crystal & symmetry & system & theory & remark & vacuum work function [eV] \\
\hline
Ni2GaP & - & (010) film, about 8 Å thick (on the ordered crystal's own axes) & OFR2 & - & 4.72 \\
orthorhombic BaPd2Ga(100) surface & Pmmn, No. 59 & 8.7 Å thick film & optPBE-vdW & - & 3.30 \\
CrB-type YGe & Cmcm & (110) surface, 7.9 Å film & HSE06 hybrid DFT & - & 2.29 \\
Fr2Ni3Te4 & Fmmm & (110) surface, 11.4 Å film & DFT (PBEsol) & - & 3.24 \\
Y2PtIn & P4/mmm & (110) surface, 7.5 Å film & r2SCAN meta-GGA & - & 3.54 \\
orthorhombic MgScPt(001) surface & Pnma, No. 62 & 16.5 Å thick film & r2SCAN meta-GGA & - & 3.37 \\
cubic TiTaFeCo(110) surface & F-43m, No. 216 & 8.4 Å thick film & r2SCAN meta-GGA & doubtful & 4.36 \\
tetragonal BaCuBiAs(100) surface & P4/nmm, No. 129 & 4.4 Å thick film & DFT-LDA & doubtful & 4.23 \\
YPt2In & P21/m & (010) surface, 8.7 Å film & HSE06 hybrid DFT & - & 4.09 \\
hexagonal ScAuIn(11-20) surface & P-6m2, No. 187 & 9.3 Å thick film & DFT-LDA & - & 4.32 \\
tetragonal Zr4PtCu(110) surface & P4/mmm, No. 123 & 9.3 Å thick film & r2SCAN meta-GGA & - & 3.75 \\
rhombohedral Mg2YPd4Al(11-20) surface & R-3m, No. 166 & 6.8 Å thick film & HSE06 hybrid DFT & - & 3.85 \\
BaIrIn2 & R3m & (11-20) surface, 4.7 Å film & HSE06 hybrid DFT & - & 2.77 \\
orthorhombic V3Mo(110) surface & Cmcm, No. 63 & 4.9 Å thick film & r2SCAN meta-GGA & - & 3.93 \\
cubic Ti3Cu2O(001) surface & P4132, No. 213 & 8.3 Å thick film & DFT (PBEsol) & - & 3.89 \\
Mg2IrAl3 & P63/mmc & (10-10) surface, 13.6 Å film & r2SCAN meta-GGA & - & 3.80 \\
cubic K2IrBr6(111) surface & - & 17.6 Å thick film & HSE06 hybrid DFT & doubtful: the cells may be in different spin or electronic states, so their differences needn't come from the stated change & 6.56 \\
Co2ZnAl3 & P4/mmm & (110) surface, 8.1 Å film & HSE06 hybrid DFT & doubtful & 4.56 \\
tetragonal Ti2Ni(100) surface & I4/mmm, No. 139 & 13.4 Å thick film & r2SCAN meta-GGA & - & 3.54 \\
tetragonal KRh2As2(101) surface & I4/mmm, No. 139 & 11.4 Å thick film & r2SCAN+SOC & - & 4.25 \\
hexagonal RhSn(11-20) surface & P63/mmc, No. 194 & 7.8 Å thick film & DFT (PBEsol) & - & 4.48 \\
monoclinic V10Mo(001) surface & C2/m, No. 12 & 11.2 Å thick film & DFT (PBEsol) & - & 3.94 \\
monoclinic Y2RhSn(010) surface & P21/m, No. 11 & 3.9 Å thick film & HSE06 hybrid DFT & - & 3.58 \\
hexagonal TiCu3Al2(10-10) surface & P63/mmc, No. 194 & 10.6 Å thick film & DFT-LDA & - & 4.58 \\